[r2SCAN on r2SCAN+rVV10 geometries] t-HfO2 (101) slab in vacuum (P42/nmc, 5 cation layers), orientation given in the axes of a 3.6 × 3.6 × 5.2 Å cell, both faces clean (remark: not checked against measurements; it may have no barrier to the lower form; only metastable): surface energy (mean of both faces) = 1.3 J/m2, energy relative to the bulk monoclinic (P21/c) phase = 514.6 meV per cation, magnitude of the difference between its faces' vacuum levels = 0.00 eV
[r2SCAN-D4//PBE0-D3(BJ)] gas-phase reaction GaH2(OH) → GaH + H2O (remark: not checked against measurements): reaction enthalpy at 298 K = 145.6 kJ/mol
[r2SCAN-D4/SMD//B3LYP-D4] Si–C bond cleavage in the SiC or SiCO cluster model Si(CH2SiH3)2F-CH2SiH3 by F⁻ in aqueous solution, with 3 extra explicit water molecules and 1 M etchant, via an associative route (remark: this method missed its lab check): Gibbs energy of the reactant complex relative to the separated reactants (25 °C) = 31.2 kJ/mol, Gibbs energy of the first transition state relative to the separated reactants (Si-F forms, 25 °C) = 38.7 kJ/mol, Gibbs energy of the intermediate relative to the separated reactants (adduct, 25 °C) = 36.2 kJ/mol, Gibbs energy of the second transition state relative to the separated reactants (Si-C breaks and 2 H transfers, 25 °C) = 150.6 kJ/mol, Gibbs energy of the product complex relative to the separated reactants (25 °C) = -54.6 kJ/mol
[optB88-vdW//r2SCAN+rVV10] bare Ru(0001), RuO4 adsorbed on a full inhibitor layer of 3-hexyne (bound by hexyne → C6H9* + ½ H2; 3.2 per nm²), less one molecule per cell,, 1.57 nm² cell (remark: not checked against measurements): molecular adsorption energy (negative if bound) = -3.44 eV
[PBEsol ΔSCF on HSE06 geometries] SiO2 on Si(001), Si atom (bonded to 1 N at 1.82 Å and 3 Si at 2.35 to 2.43 Å; bonded to the added N; 5.0 Å into the Si from the interface) at N on Si's site with added H (charge 0; 3.5 Å into the Si from the interface) in a stack (remark: atoms' shifts narrowly missed their lab check; one small model of the interface; the frozen core made Si's shifts 12% too large in test molecules): core-level Si 2p binding-energy shift (relative to the same atom without the defect) = 0.83 eV, initial-state part of the Si 2p shift (relative to the same atom without the defect) = 0.75 eV, final-state (screening) part of the Si 2p shift (relative to the same atom without the defect) = 0.08 eV
[r2SCAN] a-In-Ga-Zn-O (In:Ga:Zn = 4:1:1) containing an H_i defect, in charge state -1, bonded as H–O(In)2 with O–In distances 2.10, 2.13 Å, next O 1.56 Å from H (remark: a learned potential made the glass; this method's wavenumbers just missed their lab check): harmonic O-H stretch wavenumber = 2728 cm-1, O-H bond length = 1.014 Å, Bader charge of H = 0.61 e
[PBEsol] Ir_4/TiN(111)-Ti (clean surface, Ti-terminated), most stable 3D or vertical isomer (remark: includes a change of the slab's own moment; the slab's magnetism may be an artefact): shortest Ir-Ir distance within the cluster = 2.39 Å, shortest distance to a surface Ti atom = 2.37 Å, net Bader charge on the cluster = -3.47 e, net Hirshfeld spin moment on the cluster = 0.0 μB, adhesion energy against the free cluster frozen in this shape (positive if bound) = 18.78 eV
[r2SCAN+rVV10] a free-standing (-111) film of 6 cation layers cut from monoclinic (P21/c) HfO2, bare, doped with 1 Ce for Hf per 44 Å² cell, dopants in the middle layers (remark: not checked against measurements; the k-mesh can miss a band edge): ionisation energy (face with the higher vacuum level) = 6.82 eV, ionisation energy (face with the lower vacuum level) = 6.78 eV, electron affinity (face with the higher vacuum level) = 5.06 eV, electron affinity (face with the lower vacuum level) = 5.03 eV, computed band gap (counting any surface states) = 1.8 eV
[r2SCAN+rVV10] wurtzite AlN with In on 16.7% of the cation sites, with the dopants confined to every second basal plane, stress-free, Al40In8N48 cell, single domain: clamped-ion piezoelectric constant e33 = -0.52 C/m², internal-strain part of the piezoelectric constant e33 = 1.84 C/m², clamped-ion elastic constant C33 = 454 GPa
[r2SCAN+rVV10] wurtzite Al0.67Sc0.33N with 8.33% Y on the cation sublattice, (0001) epitaxial film, -3% biaxial strain, alloy modeled by one Al28Sc16Y4N48 SQS: mean Born effective charge of N (perpendicular to c) = -2.83 e, mean Born effective charge of N (along c) = -2.93 e
[r2SCAN+rVV10//rev-vdW-DF2] atomic H adsorbed on Ir(111) precovered with 3.9 F per nm², 1.03 nm² cell (remark: the same calculation in rev-vdW-DF2 missed its lab check on clean surfaces): formation energy (against H2(g)) = -0.60 eV, change in adsorption energy from the clean surface (positive if weaker) = 0.02 eV
[RPBE//rev-vdW-DF2] SiCl adsorbate layer on the mixed Ni–Si termination of NiSi(010) (axis convention b < a < c), surface cell area 1.16 nm² (remark: not checked against measurements): mean formation energy per adsorbate (0.9 per nm², against SiH4(g), HCl(g) and H2(g)) = -1.42 eV, mean formation energy per adsorbate (6.9 per nm², against SiH4(g), HCl(g) and H2(g)) = -1.40 eV, mean formation energy per adsorbate (7.8 per nm², against SiH4(g), HCl(g) and H2(g)) = -1.15 eV, mean formation energy per adsorbate (8.7 per nm², against SiH4(g), HCl(g) and H2(g)) = -0.91 eV
[BEEF-vdW on rescaled rev-vdW-DF2 geometries] Cl substituting for one Rh atom at a depth of 2.3 Å in Al/Rh-terminated RhAl(110) (remark: the same calculation in rev-vdW-DF2 missed its lab check on pure metals; metastable, as the impurity lies over 1 eV lower away from the site): substitution energy (Cl taken from gaseous HCl minus ½ H2, Rh returned to solid Rh) = 4.66 eV, segregation energy (from the like site 4.3 Å deep, negative if this site is favored) = -0.93 eV
[LAK] hexagonal La3HfSb5 (P6_3/mcm), structure optimized with r2SCAN (remark: without dispersion, so weakly bound layers or chains may lie too far apart): product ρλ of resistivity and mean free path (constant mean free path, along a) = 75.6 ×10⁻¹⁶ Ω m², product ρλ of resistivity and mean free path (constant mean free path, along c) = 20.2 ×10⁻¹⁶ Ω m², product ρλ of resistivity and mean free path (constant mean free path, from the conductivity's mean over directions) = 39.5 ×10⁻¹⁶ Ω m²
[ωB97X-D3(BJ)] gaseous [InI3]2, name: indium triiodide dimer: Hirshfeld charge on each In atom = 0.32 e, least positive Hirshfeld charge on one I atom = -0.16 e, most positive Hirshfeld charge on one I atom = -0.01 e
[PBE0-D3(BJ)/SMD//B3LYP-D4 with 12 explicit outer waters] the aqueous equilibrium [Mn(H2O)6]²⁺ ⇌ [Mn(OH)(H2O)5]⁺ + H⁺ (remark: the same calculation in ωB97M-V/SMD missed its lab check; the method's mean absolute error on like measurements is 2.2 log units): pKa at 25 °C = 6.3
[PBE0-D3(BJ)//ωB97X-D3(BJ)] gaseous Mg(OH)(OtBu), name: (tert-butoxo)(hydroxo)magnesium (remark: not checked against measurements): vertical ionization energy = 9.03 eV, adiabatic ionization energy = 8.62 eV, adiabatic electron affinity = 0.53 eV, anion vertical detachment energy = 1.30 eV
[harmonic transition-state theory on r2SCAN+rVV10//rev-vdW-DF2] decomposition of adsorbed SiH2F to adsorbed SiHF and adsorbed H on the silicon-terminated (10-11) face of hexagonal MoSi2 (remark: the same calculation in rev-vdW-DF2 missed its lab check on barriers): log10 of the backward rate constant in s⁻¹ (300 °C, per site at unit coverages) = 7.1
[r2SCAN+rVV10] As(OEt)3 adsorbed on α-cristobalite SiO2(101) with 4.9 single silanols per nm², coverage 0.61 per nm², intact: deformation energy of the surface = 0.39 eV, deformation energy of the adsorbate = 0.13 eV, interaction energy of the deformed adsorbate and surface = -1.69 eV, nonlocal dispersion term of the adsorption energy = -0.48 eV
[r2SCAN+rVV10] FE Hf0.5Zr0.5O2(111) (Pca2_1) between (111)-oriented palladium plates with no voltage across them, cation-ordered monodomain film of 6 cation layers, fcc Pd electrodes strained to the film lattice, sharp interfaces, P relative to cubic fluorite, layer index increasing along P (remark: not checked against measurements): mean cation Bader charge in cation plane 1 = 2.62 e, mean cation Bader charge in cation plane 2 = 2.67 e, mean cation Bader charge in cation plane 3 = 2.67 e, mean cation Bader charge in cation plane 4 = 2.67 e, mean cation Bader charge in cation plane 5 = 2.67 e, mean cation Bader charge in cation plane 6 = 2.56 e
[ωB97M-V//PBE0-D3(BJ)] gas-phase reaction Rh(EtCp)(cod) + H2 → RhH(cod) + EtCpH, cod: 1,5-cyclooctadiene (remark: not checked against measurements): reaction enthalpy at 298 K = 209.9 kJ/mol, Gibbs energy of reaction at 298 K and 1 bar = 185 kJ/mol, Gibbs energy of reaction at 500 K and 1 bar = 167 kJ/mol, Gibbs energy of reaction at 700 K and 1 bar = 151 kJ/mol
[HSE06 on r2SCAN geometries] low-density a-InGaZnO4 (ρ = 4.75 g/cm³), O atom (neighbours Zn at 1.89 Å (which has 3 O), Ga at 1.92 Å (4 O), Ga at 2.13 Å (5 O), In at 2.22 Å (5 O); 1.81 Å from the defect) at an O vacancy (charge +2; the missing O was bonded to 1 In, 1 Ga and 2 Zn; nearest metals Zn at 2.0 Å, Ga at 2.1 Å, Zn at 2.1 Å, In at 2.9 Å and Zn at 3.1 Å) (remark: such values missed their lab check; a learned potential made the glass): quadrupole coupling C_Q of ¹⁷O = -1.96 MHz, field-gradient asymmetry η = 0.83
[transition-state theory on r2SCAN+rVV10] β-phase Si3N4(0001) covered by 6.0 OH and 6.0 NH per nm², reaction O-H* + Ru(cymene)(chd) → O-Ru(cymene)(chd·H)* (Ru(cymene)(chd) = (1,3-cyclohexadiene)(p-cymene)ruthenium), in-plane cell area 1.50 nm², pressure of the gas 10 Pa (remark: this method missed its lab check on sticking probabilities; a lower path may exist; the product can fall back, so it assumes a further step that takes 1 s; the slab has a lower form): log10 of the net rate per site in s⁻¹, ignoring competing reactions (150 °C) = -13.0, log10 of the net rate per site in s⁻¹, ignoring competing reactions (250 °C) = -13.6, log10 of the net rate per site in s⁻¹, ignoring competing reactions (350 °C) = -14.1, log10 of the net rate per site in s⁻¹, ignoring competing reactions (450 °C) = -14.4
[dielectric-dependent range-separated hybrid r2SCAN] Nb on W's site in free-standing monolayer WSi2N4 (remark: such values missed their lab check): transition level above valence band (0/-1) = 0.89 eV, transition level below conduction band (0/-1) = 2.37 eV, transition level relative to the vacuum level (0/-1) = -4.90 eV